bixbyite In2O3 in Ia-3, No. 206, Cl atom occupying an O lattice site, q = +1, defect density 1×10²⁰ cm⁻³, without phonon-carrier scattering / PBEsol (partly with r²SCAN force constants) + T-matrix and Boltzmann transport (remark: the same calculation in r2SCAN missed its lab check on dopants that give free carriers) / mean phonon-defect scattering rate from the mass change alone (0.5 THz): 0.00048 ns⁻¹ / mean phonon-defect scattering rate from the mass change alone (1 THz): 0.0075 ns⁻¹ / mean phonon-defect scattering rate from the mass change alone (1.5 THz): 0.038 ns⁻¹ / mean phonon-defect scattering rate from the mass change alone (2 THz): 0.13 ns⁻¹ / mean phonon-defect scattering rate from the mass change alone (3 THz): 0.43 ns⁻¹ / mean phonon-defect scattering rate from the mass change alone (4 THz): 0.59 ns⁻¹
polar orthorhombic (Pca21) Hf0.25Zr0.75O2 with Ce on 3.12% of the cation sites, zero stress, one Zr24Hf7CeO64 special quasirandom structure (SQS) / r²SCAN+rVV10 / effective coordination number of Ce: 6.7 / mean bond length of Ce: 2.260 Å / effective coordination number of Zr: 6.8 / mean bond length of Zr: 2.147 Å / effective coordination number of Hf: 6.8 / mean bond length of Hf: 2.135 Å
polar orthorhombic ZrO2, Sn atom occupying a Zr lattice site / r²SCAN / Bader charge of the Sn atom (defect charge 0): 2.60 e / Bader charge of the Sn atom (defect charge -2): 1.56 e
amorphous In-Ga-Zn oxide (In:Ga:Zn = 2:1:1), O atom (bonded to 1 In and 2 Ga at 1.80 to 2.60 Å), defect-free, quenched sample 2 / r²SCAN with semicore states (remark: such values missed their lab check; a learned potential made the glass) / quadrupole coupling C_Q of ¹⁷O: -5.45 MHz
F-terminated TiN(111) (a full F monolayer on the sites of the next N layer), HfCl4 adsorbed, A = 0.93 nm², P = 10 Pa / transition-state theory on optB88-vdW//r²SCAN+rVV10 (remark: not checked against measurements) / log10 of the equilibrium fractional coverage by the intact molecule, ignoring reactions (250 °C): -8.1
the reaction Ru(chd)(CO)* → Ru(chd)* + CO* on Ru(10-11), chd: 1,3-cyclohexadiene / harmonic transition-state theory on RPBE//rev-vdW-DF2 (remark: the barrier may be far too high, as the path may not begin at the reactant's lowest pose) / log10 of the forward rate constant in s⁻¹ (200 °C): 11.2 / log10 of the forward rate constant in s⁻¹ (300 °C): 11.7 / log10 of the forward rate constant in s⁻¹ (400 °C): 12.1 / log10 of the backward rate constant in s⁻¹ (300 °C, per site at unit coverages): 10.2
fluorine interstitial (F_i) in amorphous Ga2O3, site of a twofold-coordinated fluoride anion at charge -1, F–Ga distances of 2.01 and 2.02 Å, Fermi energy at the conduction band edge, with respect to ½F2 / HSE (remark: a learned potential made the glass; not checked against measurements; one site in one model) / formation energy (charge -1): -3.91 eV
Y-doped polar orthorhombic (Pca2_1) HfO2 with Y on 6.25% of cation sites, compensating vacancies on 1.56% and uncompensated vacancies on 1.56% of the O sites, zero pressure, single Hf30Y2O62 SQS realization, uniform (no nucleation or domain walls) switching through the tetragonal phase / r²SCAN+rVV10 (remark: not checked against measurements) / switching barrier: 72.7 meV per formula unit / energy of the reversed state relative to the start, with the dopants left in place: 26.7 meV per formula unit / spontaneous polarization (half the charge switched along c): 49.4 μC/cm²
bare α-Al2O3(0001) slab, ordered monolayer of the alcohol C4H10O (R-OH → RO* + H*, R = butyl, H* on a surface anion), grafting density 5.11 molecules/nm², 1 per simulation cell / r²SCAN+rVV10 on rev-vdW-DF2 geometries (remark: not checked against measurements) / reaction energy per molecule (from the uncoated surface and the gas, negative if favourable): -2.04 eV
AlN(0001) with 3/4 ML NH2 and 1/4 ML NH3 on the top-layer Al atoms, trimethoxy(propyl)silane adsorbed, slab cell with a surface area of 1.00 nm² / transition-state theory on optB88-vdW//r²SCAN+rVV10 (remark: not checked against measurements; the polar slab has an unscreened field) / Arrhenius activation energy of molecular desorption (250 °C): 0.89 eV / log10 of the rate constant of molecular desorption in s⁻¹ (150 °C): 7.6 / log10 of the rate constant of molecular desorption in s⁻¹ (250 °C): 9.6 / log10 of the rate constant of molecular desorption in s⁻¹ (350 °C): 11.0 / log10 of the rate constant of molecular desorption in s⁻¹ (450 °C): 11.9
magnesium oxide (MgO), O vacancy, defect conc. 1E20/cm³, charge 0 / HSE06 (partly with r²SCAN force constants) + T-matrix and Boltzmann transport (remark: the same calculation in r2SCAN missed its lab check; the change in the bonds probably reaches beyond the atoms calculated; a lower structure may have been missed; this charge state may not be the stable one) / reduction of the lattice thermal conductivity at 300 K: 7.2 % / added thermal resistivity at 300 K: 1.4 m K/kW
outward diffusion of H at the Si-terminated MnP-type RhSi(011) surface, axes b < a < c, 1.3 H atoms/nm², from its most stable site 2.15 to 4.3 Å deep to that up to 2.15 Å deep / rev-vdW-DF2 (remark: not checked against measurements) / overall barrier (without zero-point energy): 0.41 eV / zero-point correction to the barrier: 0.02 eV / rate prefactor (300 °C): 8.9e+12 s⁻¹
O2* → 2 O* on Al/Ir-terminated IrAl(110) / optB88-vdW//rev-vdW-DF2 (remark: not checked against measurements) / reaction energy (each species adsorbed separately): -4.44 eV
amorphous HfO2 with 6.7×10¹⁴ OH/cm², reaction HfCl4 → HfCl3* + Cl* at a full inhibitor layer of aniline (bound by aniline + OH* → C6H6N* + H2O; 4.2 per nm²), A = 1.19 nm², P = 10 Pa / transition-state theory on r²SCAN+rVV10 (remark: not checked against measurements; an unconfirmed saddle; one patch of a glass that a learned potential made; other bonds change too; the product can fall back, so it assumes a further step that takes 1 s; with estimated vibrations) / log10 of the net rate per site in s⁻¹, ignoring competing reactions (150 °C): -24.5 / log10 of the net rate per site in s⁻¹, ignoring competing reactions (250 °C): -22.4 / log10 of the net rate per site in s⁻¹, ignoring competing reactions (350 °C): -21.0
zinc-blende SiGe in F-43m, vacancy of Ge next to interstitial F, an ordered alloy, charge -2, spin 1/2, about Cs symmetry, nucleus: F with 1 Si at 1.62 Å, part of the defect, 2.77 Å from the atom with the most spin / DD-PBE0 on HSE06 geometries / net spin on the atom (in its Voronoi cell): 0.021 electrons
H/Si(100)-(2×1) at one H per dimer atom, reaction Si-H* + AsH3 → Si-AsH2* + H2, slab cell with a surface area of 1.18 nm² / HSE06-D3(BJ)//r²SCAN+rVV10 (remark: r2SCAN+rVV10 missed its lab check on barriers) / activation barrier (from the adsorbed state): 2.09 eV / transition-state energy (relative to the separated reactants): 1.76 eV
the aqueous equilibrium [BiCl(H2O)7]²⁺ ⇌ [BiCl(OH)(H2O)4]⁺ + 2 H2O + H⁺ / PBE0-D3(BJ)/SMD//B3LYP-D4 with 12 explicit outer waters (remark: the same calculation in ωB97M-V/SMD missed its lab check; the method's mean absolute error on like measurements is 2.2 log units) / pKa at 25 °C: -0.6
van der Waals stack of two oppositely oriented ZrSe2 monolayers in the AbC AcB arrangement, strain: +2% biaxial, stacking order: bottom → top, anions: uppercase / HSE06-D3(BJ) on r²SCAN+rVV10 geometries (remark: not checked against measurements) / electrostatic potential step (vacuum above minus below): 39.8 mV
rock salt Al0.67Sc0.33N with Mg on 2.08% of the cation sites and O on 2.08% of the anion sites, stress-free, one quasi-random Al31Sc16MgN47O cell / r²SCAN+rVV10 (remark: not checked against measurements) / lattice constant a: 4.217 Å
gaseous IrCp(PMe3), name: (cyclopentadienyl)(trimethylphosphine)iridium / ωB97X-D3(BJ) / zero-point energy: 5.439 eV
amorphous SiO2 with 4.1×10¹⁴ OH/cm², reaction O-[C8H11O2Si]* + Hf(NMe2)4 → O-Hf(NMe2)3* + [C8H11O2Si]NMe2 (Hf(NMe2)4 = tetrakis(dimethylamido)hafnium) at a full inhibitor layer of trimethoxy(phenyl)silane (bound by SiPh(OMe)3 + H* → SiC8H11O2* + CH4O; 2.1 per nm²), less one molecule per cell,, A = 1.45 nm², P = 10 Pa / transition-state theory on ωB97M-V//r²SCAN+rVV10 (remark: not checked against measurements; from a constrained structure, not a true saddle; one patch of a glass that a learned potential made; the reference layer relaxed to a lower form; the slab has a lower form; with estimated vibrations) / log10 of the net rate per site in s⁻¹, ignoring competing reactions (150 °C): -3.6 / log10 of the net rate per site in s⁻¹, ignoring competing reactions (250 °C): -3.8 / log10 of the net rate per site in s⁻¹, ignoring competing reactions (350 °C): -3.9
Σ19 (116)[1-10] symmetric tilt grain boundary in bcc V / PBEsol + Landauer transport (remark: the same calculation in r2SCAN missed its lab check; its magnetic state is unsure) / specific resistance of one spin channel alone (spin up): 1.15 fΩ m² / specific resistance of one spin channel alone (spin down): 1.15 fΩ m²
gaseous MoF4(NCO), name: tetrafluoro(isocyanato)molybdenum / ωB97M-V//ωB97X-D3(BJ) (remark: not checked against measurements) / adiabatic electron affinity: 3.68 eV
gas-phase reaction Al(C2H5)2F → AlH(C2H5)F + C2H4 / CCSD(T)//PBE0-D3(BJ) (remark: the same calculation in ωB97M-V missed its lab check) / reaction enthalpy at 298 K: 117.4 kJ/mol